## tetragonal gallium(III) sulfide (Ga2S3) (space group I4cm, no. 108)
r²SCAN results
enthalpy of formation: -0.76 eV atom⁻¹
measured: Ga2S3 (Cc): formation enthalpy -516.3 kJ/mol (298 K)

## AgCd4Al(BF4)4F12 (space group P-1)
r2SCAN+rVV10 results
enthalpy of formation: -2.63 eV atom⁻¹

## monoclinic AuGe6P6 (space group C2/m, no. 12)
r²SCAN results
enthalpy of formation: 0.02 eV atom⁻¹

## tetragonal W2Ru5SiB2 (space group P4/mbm, no. 127)
r²SCAN results
enthalpy of formation: -0.40 eV atom⁻¹

## trigonal CsScPt3 (space group P-3m1, no. 164)
r2SCAN+rVV10 results
enthalpy of formation: -0.62 eV atom⁻¹

## Fe3Pd13 (space group Amm2)
r²SCAN results
enthalpy of formation: -0.13 eV atom⁻¹

## tetragonal lithium tellurate (Li2TeO4) (space group P4122, no. 91)
r2SCAN+rVV10 results
enthalpy of formation: -1.73 eV atom⁻¹

## tetragonal hafnium oxide
HSE results
enthalpy of formation: -3.59 eV atom⁻¹
measured: HfO2 (monoclinic, P21/c): formation enthalpy -1113 kJ/mol (298 K)

## cubic Rh3PtIn4 (space group Im-3m, no. 229)
r2SCAN+rVV10 results
enthalpy of formation: -0.50 eV atom⁻¹

## monoclinic ordered In0.5Al0.5N (space group Cm, no. 8)
r2SCAN+rVV10 results
enthalpy of formation: -0.86 eV atom⁻¹

## SrO (space group P63/mmc)
r²SCAN results
enthalpy of formation: -2.83 eV atom⁻¹
measured: SrO (NaCl type, Fm-3m): formation enthalpy -592 kJ/mol, or -3.068 eV/atom (298 K)

## Si2O3Cl2 (space group R-3)
r2SCAN+rVV10 results
enthalpy of formation: -2.46 eV atom⁻¹

## monoclinic ordered GeTe0.5Se0.5 (space group P21/m, no. 11)
optB86b-vdW results
enthalpy of formation: -0.15 eV atom⁻¹

## tetragonal ScVRu2 (space group P4/mmm, no. 123)
r²SCAN results
enthalpy of formation: -0.47 eV atom⁻¹

## tetragonal Mn7Ge2Si (space group I4/mmm, no. 139)
r²SCAN results
enthalpy of formation: -0.22 eV atom⁻¹

## YNi4B (space group P6/mmm)
r²SCAN results
enthalpy of formation: -0.46 eV atom⁻¹

## rhombohedral PdZr8P4Se8 (space group R3m, no. 160)
r²SCAN results
enthalpy of formation: -1.47 eV atom⁻¹

## Ge2MoO7 (space group Cm)
r²SCAN results
enthalpy of formation: -1.83 eV atom⁻¹

## BaCuGa (space group P63/mmc)
r²SCAN results
enthalpy of formation: -0.23 eV atom⁻¹

## triclinic SrMgZn2(NH2)3F5 (space group P1, no. 1)
r²SCAN results
enthalpy of formation: -1.64 eV atom⁻¹

## Ru2AlSi2 (space group P-3m1)
r²SCAN results
enthalpy of formation: -0.43 eV atom⁻¹

## tetragonal Ta3Se2 (space group I4/mmm, no. 139)
r2SCAN+rVV10 results
enthalpy of formation: -0.59 eV atom⁻¹

## cubic Mg4Rh6CuAs6 (space group Im-3m, no. 229)
r²SCAN results
enthalpy of formation: -0.61 eV atom⁻¹

## orthorhombic Na2LiTlP2O7 (space group C2221, no. 20)
r2SCAN+rVV10 results
enthalpy of formation: -2.32 eV atom⁻¹

## tetragonal ZnBeGe2N4 (space group I-4, no. 82)
B3LYP results
enthalpy of formation: -0.37 eV atom⁻¹

## monoclinic Tc6CoIr3 (space group P21/m, no. 11)
r²SCAN results
enthalpy of formation: -0.21 eV atom⁻¹

## tetragonal NiCuH (space group P4/mmm, no. 123)
r²SCAN results
enthalpy of formation: 0.00 eV atom⁻¹

## ErCuOS (space group R-3m)
r²SCAN results
enthalpy of formation: -2.30 eV atom⁻¹

## trigonal CaY2HfTe6 (space group P-31m, no. 162)
r2SCAN+rVV10 results
enthalpy of formation: -1.47 eV atom⁻¹

## hexagonal CaNi3O6 (space group P6322, no. 182)
r2SCAN+U results
enthalpy of formation: -1.41 eV atom⁻¹

## tetragonal ThSnO2F2 (space group P4mm, no. 99)
optB86b-vdW results
enthalpy of formation: -3.20 eV atom⁻¹

## orthorhombic In3AsSe3 (space group Pmm2, no. 25)
r2SCAN+rVV10 results
enthalpy of formation: -0.56 eV atom⁻¹